Computed values

With G0W0@ωB97X-D3(BJ)//ωB97X-D3(BJ), we obtain for gaseous SiCpF2 (name: (cyclopentadienyl)difluorosilicon) (remark: not checked against measurements) an E$_B$ of occupied level 19 (numbered from the HOMO, degenerate levels grouped) of 19.1 eV, an E$_B$ of occupied level 20 (numbered from the HOMO, degenerate levels grouped) of 19.3 eV, an E$_B$ of occupied level 21 (numbered from the HOMO, degenerate levels grouped) of 22.9 eV, an E$_B$ of occupied level 22 (numbered from the HOMO, degenerate levels grouped) of 27.0 eV and an E$_B$ of occupied level 23 (numbered from the HOMO, degenerate levels grouped) of 37.2 eV.
With harmonic transition-state theory on optB88-vdW//rev-vdW-DF2, we obtain for the reaction MoH2Cp2* → MoH2(Cp)* + (Cp)* on Mo(110) precovered with 11.4 H per nm² (1.75 nm² cell) (remark: the same calculation in rev-vdW-DF2 missed its lab check on clean surfaces' barriers; an adsorbate's ring lies on the surface, and has nearly left its metal; an adsorbed state may be short-lived; may be too fast, as any rise to the separated fragments isn't counted) a log10 k$_f$(200 °C) in s⁻¹ of 10.6, a log10 k$_f$(300 °C) in s⁻¹ of 10.9 and a log10 k$_f$(400 °C) in s⁻¹ of 11.1.
Calculations on YCl$_3$ + SiHCl$_3$ → Y(SiCl$_3$)Cl$_2$ + HCl (silylation, gas phase) with collision-limit rate theory on ωB97M-V//ωB97X-D3(BJ) (remark: not checked against measurements; no saddle was found, and the real rate may be far lower; a species has a lower isomer; an atom bridges the metal and another atom in the product) yield a base-10 logarithm of an upper bound on the probability of reaction per collision (100 °C, high-pressure limit) of -21.0, a base-10 logarithm of an upper bound on the probability of reaction per collision (200 °C, high-pressure limit) of -16.6, a base-10 logarithm of an upper bound on the probability of reaction per collision (300 °C, high-pressure limit) of -13.8 and a base-10 logarithm of an upper bound on the probability of reaction per collision (400 °C, high-pressure limit) of -11.9.
Calculations on the recoil ejection of HfCl from the surface of hydroxylated monoclinic HfO2(001), with 7.6 bridging OH per nm², then modified (OH replaced by Cl: 1.9 per nm²) (simulated at 0 K in a 1.06 nm² cell, one trajectory: HfCl (5 Hf-O bonds to the surface, Hf 2.25 Å below the highest atom) kicked as a whole along the outward normal with 20.37 eV, the departing fragment being the kicked atoms plus any ligands held on them, less any that have broken away) with r2SCAN molecular dynamics (remark: may be off, as the trajectory didn't conserve energy well) yield a M$_{frag}$ (atomic spheres) at 301.93 fs of 0.00 μ_B.
Calculations on an unsupported (111) nanosheet comprising 6 cationic layers of m-HfO$_2$ (P21/c) (clean surfaces, 2 La substituting for Hf and 1 O vacancy per 49 Å² cell, dopants in the surface cation layer) with one-shot HSE06 on r2SCAN+rVV10 orbitals and geometries (remark: not checked against measurements) yield an energy of solution of lanthanum from hexagonal La$_2$O$_3$, forming monoclinic HfO$_2$ of -0.831 eV per La.
Calculations on Si-site Ga neighboring an interstitial H atom in zinc-blende Si$_{0.5}$Ge$_{0.5}$ (atomically ordered alloy, net magnetization 1 μB/cell (q = -1), 0 μB/cell (q = -2), metastable structure at q = -1) with DFT (r2SCAN) (remark: one charge is never the lowest (negative U); the pair isn't bound at some charges; depends on the cell's size) yield a mass-weighted structural difference ΔQ = (Σ m$_i$ ΔR_i²)^½ between charge states -1 and -2 of 1.33 amu^½ Å and a ΔR$_{max}$ between charge states -1 and -2 of 0.11 angstrom.
Calculations on decomposition of SiClN(C(CH$_3$)(NCH(CH$_3$)$_2$))(CH(CH$_3$)$_2$)* into SiN(C(CH$_3$)(NCH(CH$_3$)$_2$))(CH(CH$_3$)$_2$)* and Cl* on the Ni/Si termination of NiSi(010) (b < a < c axis convention) with harmonic transition-state theory on r2SCAN+rVV10//rev-vdW-DF2 (remark: the same calculation in rev-vdW-DF2 missed its lab check on barriers; the surface itself rearranges) yield a lg(k$_{rev}$/s⁻¹) at 300 °C, site-normalised, unit coverages of 2.3.
With HISS, we obtain for K on Al's site in wurtzite AlN (P63mc) (net spin 1 μB at charge -1 and 0 μB at charge -2) (remark: such values missed their lab check) a vertical luminescence energy for conduction-band electron capture, initial defect charge -1 of 2.95 eV, an E$_{abs}$ for electron photoemission to the conduction band from q = -2 (vertical) of 4.90 eV, a vertical emission energy for radiative hole capture at charge state -2 of 1.72 eV and a Franck-Condon photoionization energy for hole release from charge -1 of 3.67 eV.